Calculated properties

Formula	Symmetry	Functional	Result
LaAg3Sc2O6 (11-20)	P63/mcm, #193	DFT (r2SCAN)	surface energy γ 0.69 J m⁻²
NbBi2Sb	P-1, #2	r2SCAN+rVV10	calculated density 9.16 g/cm3; energy relative to competing phases 88 meV atom⁻¹; cohesive energy per atom 3.76 eV per atom; N(E_F) 0.43 per eV per atom
Mn3MoN4	P63/mmc, #194	DFT (r2SCAN)	maximum magnetic moment on an individual atom 3.72 μB; energy gain of the FM state over the most stable alternative spin configuration -159 meV per magnetic atom
PdTe4	C2/c, #15	r2SCAN+rVV10	theoretical VBM–CBM gap 0.00 eV